Calculated properties

When famatinite Cu<sub>3</sub>SbS<sub>4</sub> (r2SCAN-optimized geometry) is calculated with r2SCAN (remark: it has a gap, or nearly one, in some functional, so may be no metal), the ρ₀λ product along a (constant mean free path approximation) is 120 ×10⁻¹⁶ Ω m², the product of bulk resistivity and electron mean free path for current along c, with constant mean free path is 147 ×10⁻¹⁶ Ω m² and the ρλ product (constant mean free path, from the direction-averaged conductivity) is 128 ×10⁻¹⁶ Ω m².